Calculated properties

[PET-OMat-S (machine-learned potential)] CdB₂PbO₆ (R3̄), +2.4% (101̄0) biaxial strain, out-of-plane dimension fixed: E(ε) − E(0) = 9.494 meV/atom, avg. in-plane stress (+ = tension) = 5.008 GPa
[PBEsol] Ag₂HgCl₂Br₂ (C2), applied [001]–[010] shear of +1.12%: E(ε) − E(0) = 0.056 meV/atom, shear stress = 0.054 GPa
[r2SCAN] α-Zn₂V₂O₇ (C2/c), applied [010]–[100] shear of +1.5%: E(ε) − E(0) = 0.232 meV/atom, shear stress = 0.377 GPa
[r2SCAN] Ag2CdI4 (I-42m), +2.4% biaxial strain in the (100) plane, other dimensions held: E(ε) − E(0) = 3.735 meV/atom, avg. in-plane stress (+ = tension) = 0.606 GPa
[r2SCAN] scheelite-type CaMoO4 (I41/a), -0.5% biaxial strain in the (110) plane: E(ε) − E(0) = 0.296 meV/atom, avg. in-plane stress (+ = tension) = -0.722 GPa
[PBEsol] BaAl₂O₄ (P6₃22), +3% strain along [0001], no Poisson relaxation: E(ε) − E(0) = 8.153 meV/atom, uniaxial stress (tension positive) = 6.070 GPa
[non-SCC DFTB (tight binding)] 15R-SiC, +1.6% strain along [112̄0], no Poisson relaxation: E(ε) − E(0) = 3.642 meV/atom, uniaxial stress (tension positive) = 6.671 GPa
[PBEsol] TiSiO₄ (I4̄), +3% (001) biaxial strain, out-of-plane dimension fixed: E(ε) − E(0) = 25.95 meV/atom, avg. in-plane stress (+ = tension) = 6.577 GPa